{"compound": "hexagonal InSb", "space_group": "P6̄m2, no. 187", "method": "HSE06", "N(E) within ~0.2 eV of EF [states/eV per atom]": 0.428, "mean Fermi velocity ⟨vF⟩ [10⁵ m/s]": 12.66}
{"compound": "tetragonal AgPd₂", "space_group": "I4/mmm, no. 139", "method": "r2SCAN+SOC", "N(E) within ~0.2 eV of EF [states/eV per atom]": 0.920}
{"compound": "orthorhombic In₆N₃P₂As", "space_group": "Pmm2, no. 25", "method": "PBEsol", "volume per atom [Å^3/atom]": 16.8}
{"compound": "rhombohedral Sn₄PbSe₅", "space_group": "R3̄m, no. 166", "method": "PET-MAD-S 1.6 (machine-learned potential)", "remark": "without LO-TO splitting", "ω_max(Γ) [1/cm]": 174}
{"compound": "trigonal Cu₂UAs₂", "space_group": "P3̄m1, no. 164", "method": "HSE06", "calculated band gap Eg [eV]": 0.00}
{"compound": "tetragonal CdAs₂", "space_group": "I4₁22, no. 98", "system": "biaxially strained by +2% in the (110) plane, cell otherwise fixed", "method": "r2SCAN", "calculated lowest direct bandgap [eV]": 1.092}
{"compound": "orthorhombic ZnCs₂Si", "space_group": "Cmcm, no. 63", "method": "BEEF-vdW", "conduction-band effective mass [mₑ]": 0.61}
{"compound": "monoclinic VNiO₄", "space_group": "C2/m, no. 12", "system": "ε_[010] = -1.5%, uniaxial", "method": "MACE-MPA-0 (machine-learned potential)", "strain energy per atom [meV/atom]": 1.711, "stress along the uniaxial loading direction (positive for tension) [GPa]": -3.130}
{"compound": "WMo2Se4Te2", "space_group": "P3m1", "system": "+2.4% uniaxial strain along [11-20]", "method": "HSE06+D3", "lattice parameter along the a axis [angstrom]": 3.341, "lattice constant c [angstrom]": 20.73, "density [g/cc]": 7.736, "avg. NN distance rNN [angstrom]": 2.567, "minimum distance from Te to its nearest neighbors [angstrom]": 2.664, "distance from tellurium to the furthest atom in its first coordination sphere [angstrom]": 2.681}
{"compound": "tetragonal AlPt₄CoRu₂", "space_group": "P4/mmm, no. 123", "system": "at the lattice parameters of Ru₂CoPt₄Cu", "method": "r2SCAN", "avg. NN distance rNN [angstrom]": 2.705, "average Al-site bond length (12 nearest neighbors) [angstrom]": 2.722}
{"compound": "Cs2NaYbCl6", "space_group": "Fm-3m", "system": "+2.4% biaxial strain in the (001) plane", "method": "TASK", "conduction-band effective mass [mₑ]": 1.71}
{"compound": "triclinic CdZnGe₂P₃As", "space_group": "P1, no. 1", "method": "HSE06", "calculated band gap Eg [eV]": 1.64}
{"compound": "cubic Cr₅MgS₈", "space_group": "F4̄3m, no. 216", "method": "WC", "net magnetization [μB per atom]": 1.14}
{"compound": "trigonal AgNi₄Ir", "space_group": "P3m1, no. 156", "method": "PBEsol", "volume per atom [Å^3/atom]": 12.3}
{"compound": "triclinic C₇H₅NO₅", "space_group": "P1̄, no. 2", "method": "HSE06+D3", "distance from hydrogen to the furthest atom in its first coordination sphere [angstrom]": 1.082}
{"compound": "HfTiO4", "space_group": "P-421m", "system": "-0.5% biaxial strain in the (001) plane", "method": "LDA", "mh* (harmonic average over directions) [mₑ]": 2.209}
{"compound": "orthorhombic SiS2", "space_group": "Ibam", "system": "-4.5% biaxial strain in the (010) plane", "method": "rev-vdW-DF2", "E_onset (α = 10 μm⁻¹) [eV]": 3.797, "reflectance at 589 nm [%]": 17.40, "real refractive index (589 nm)": 2.431, "extinction coefficient at 589 nm": 0.000, "real refractive index (193 nm)": 2.717, "extinction coefficient at 193 nm": 1.692}
{"compound": "monoclinic TaBiCa₂O₆", "space_group": "C2/m, no. 12", "method": "SCAN", "volume per atom [Å^3/atom]": 13.9}
{"compound": "monoclinic PbGeBr₄", "space_group": "C2/m, no. 12", "method": "r2SCAN+rVV10+SOC", "volume per atom [Å^3/atom]": 32.1}
{"compound": "rhombohedral Cu₄BeS₅", "space_group": "R3m, no. 160", "method": "MACE-MPA-0 (machine-learned potential)", "volume per atom [Å^3/atom]": 17.3}
{"compound": "Ir4Co", "space_group": "R-3m", "method": "PBEsol", "volume per atom [Å^3/atom]": 13.5}
{"compound": "C26H16O2", "space_group": "P21/c", "system": "+2% biaxial strain in the (010) plane", "method": "r2SCAN+D3(BJ)-ATM", "conduction-band effective mass [mₑ]": 1.85}
{"compound": "BeAl2SiN4", "space_group": "I-42m", "method": "PBEsol", "B0 [GPa]": 211}
{"compound": "rhombohedral AgBiSe2", "space_group": "R-3m", "system": "at 6 GPa", "method": "r2SCAN+rVV10", "median photon energy of the optical transitions [eV]": 2.587}
{"compound": "tetragonal AgMgBa", "space_group": "P4/nmm, no. 129", "method": "PBEsol", "B0 [GPa]": 25}
{"compound": "rhombohedral ScBiTe₃", "space_group": "R3m, no. 160", "method": "LAK", "calculated band gap Eg [eV]": 0.61}
{"compound": "La2YCu3O6", "space_group": "C2/m", "method": "PBEsol", "remark": "doubtful", "conduction-band effective mass [mₑ]": 0.75}
{"compound": "triclinic AuCdF₅", "space_group": "P1̄, no. 2", "system": "(001) in-plane biaxial strain of -0.75%", "method": "HSE06", "volume per atom [Å^3/atom]": 17.4}
{"compound": "tetragonal Pt₂Co₂Fe₃Mn₃", "space_group": "P4mm, no. 99", "system": "at the lattice parameters of Mn₃Fe₃Co₂Ni₂", "method": "PBEsol", "remark": "doubtful", "calculated band gap Eg [eV]": 0.00}
{"compound": "monoclinic Sn₂P₃O₁₀", "space_group": "Cm, no. 8", "system": "at the lattice parameters of Pb₂P₃O₁₀", "method": "PBEsol", "calculated band gap Eg [eV]": 0.00}
{"compound": "trigonal Rb₃ClBr₂", "space_group": "P3̄m1, no. 164", "method": "r2SCAN", "stiffness matrix element C13 [GPa]": 12.00, "stiffness matrix element C33 [GPa]": 20.38, "stiffness matrix element C44 [GPa]": 12.05, "ν_VRH": 0.285, "longitudinal sound speed in the polycrystalline material [km/s]": 2.803, "S-wave velocity of the polycrystalline material [km/s]": 1.537}
{"compound": "alpha-CO", "space_group": "P2₁3, no. 198", "system": "ε_[001] = -1.2%, uniaxial", "method": "r2SCAN+D3(BJ)", "volume per atom [Å^3/atom]": 19.9}